1. cobalt (No. 225), substrate-free layer, 1.2 nm thick, parallel to the (111) plane, conduction along [1-21] at 300 K, 6 atomic planes thick: DFT (PBEsol) (remark: not checked against measurements) ballistic conductance per unit width for a Fermi level shift of -0.2 eV 18.9 G₀/nm, ballistic conductance per unit width for a Fermi level shift of -0.1 eV 16.8 G₀/nm, ballistic conductance per unit width for a Fermi level shift of +0.1 eV 20.3 G₀/nm, ballistic conductance per unit width for a Fermi level shift of +0.2 eV 21.2 G₀/nm
2. iridium (No. 225), substrate-free layer, 0.67 nm thick, parallel to the (111) plane, thickness: 3 atomic layers, top-side adsorbate: ordered Cl at 7.8 atoms/nm², temperature: 300 K, transport direction: [1-21]: PBEsol on rescaled r²SCAN geometries (remark: not checked against measurements; the adsorbed atoms are so close that they probably repel and overlap) ballistic conductance per unit width for a Fermi level shift of -0.2 eV 14.5 G₀/nm, ballistic conductance per unit width for a Fermi level shift of -0.1 eV 14.6 G₀/nm, ballistic conductance per unit width for a Fermi level shift of +0.1 eV 14.5 G₀/nm, ballistic conductance per unit width for a Fermi level shift of +0.2 eV 15.3 G₀/nm
3. nickel monoaluminide (No. 221), substrate-free layer, 3.06 nm thick, parallel to the (111) plane, 37 atomic layers thick, Al-terminated top and bottom, current in the [1-21] direction at 300 K: RPBE on rescaled r²SCAN geometries (remark: not checked against measurements) ballistic-limit G/W 28.8 G₀/nm, area-specific ballistic conductance G_bal/A 0.716 ×10¹⁵ S/m², (G_bal/A)/(G_bal/A)_bulk 0.706, electrical conductivity normalized to the bulk value for the same constant relaxation time 0.599
4. molybdenum phosphide (No. 187), substrate-free layer, 1.11 nm thick, parallel to the (0001) plane, 7 atomic layers thick, Mo-terminated top and bottom, top side covered with 5.5 ordered F adatoms per nm², current in the [1-100] direction at 300 K: DFT (r2SCAN) (remark: not checked against measurements; magnetic here, unlike the bulk, perhaps spuriously; functionals differ widely on its moments) ballistic conductance per unit width for a Fermi level shift of -0.2 eV 9.36 G₀/nm, ballistic conductance per unit width for a Fermi level shift of -0.1 eV 8.82 G₀/nm, ballistic conductance per unit width for a Fermi level shift of +0.1 eV 7.20 G₀/nm, ballistic conductance per unit width for a Fermi level shift of +0.2 eV 7.63 G₀/nm
5. Cu (Fm-3m), free-standing 0.62 nm thick (111) film, 3 atomic layers, with 9 O atoms/nm² adsorbed in an ordered layer on the top face, 300 K, current along [1-21]: RPBE on rescaled r²SCAN geometries (remark: not checked against measurements; functionals differ widely on its moments) ballistic conductance per unit width for a Fermi level shift of -0.2 eV 5.70 G₀/nm, ballistic conductance per unit width for a Fermi level shift of -0.1 eV 6.68 G₀/nm, ballistic conductance per unit width for a Fermi level shift of +0.1 eV 6.65 G₀/nm, ballistic conductance per unit width for a Fermi level shift of +0.2 eV 6.70 G₀/nm
6. molybdenum (No. 229), substrate-free layer, 0.63 nm thick, parallel to the (100) plane, conduction along [011] at 300 K, 4 atomic planes thick: DFT (r2SCAN) (remark: not checked against measurements; magnetic here, unlike the bulk, perhaps spuriously; functionals differ widely on its moments) ballistic-limit G/W 9.03 G₀/nm, area-specific ballistic conductance G_bal/A 1.11 ×10¹⁵ S/m², (G_bal/A)/(G_bal/A)_bulk 0.964, electrical conductivity normalized to the bulk value for the same constant relaxation time 0.544, relative contribution of the majority spin channel to the total ballistic conductance 39 %
7. copper dialuminide (No. 140), substrate-free layer, 1.84 nm thick, parallel to the (110) plane, 17 atomic planes, both surfaces truncated at the Al plane 1.35 Å above the next Al plane, ordered array of 4.9 N adatoms per nm² on the upper surface, current in the [1-1-1] direction at 300 K: RPBE on rescaled r²SCAN geometries (remark: not checked against measurements) ballistic-limit G/W 12.8 G₀/nm, area-specific ballistic conductance G_bal/A 0.528 ×10¹⁵ S/m², (G_bal/A)/(G_bal/A)_bulk 0.543, electrical conductivity normalized to the bulk value for the same constant relaxation time 0.344, ballistic conductance ratio G/G_clean (same crystallographic direction) 0.655
8. platinum (No. 225), substrate-free layer, 2.26 nm thick, parallel to the (111) plane, conduction along [1-21] at 300 K, 10 atomic planes thick: RPBE on rescaled PBEsol geometries (remark: not checked against measurements) ballistic conductance per unit width for a Fermi level shift of -0.2 eV 51.0 G₀/nm, ballistic conductance per unit width for a Fermi level shift of -0.1 eV 53.2 G₀/nm, ballistic conductance per unit width for a Fermi level shift of +0.1 eV 42.7 G₀/nm, ballistic conductance per unit width for a Fermi level shift of +0.2 eV 34.6 G₀/nm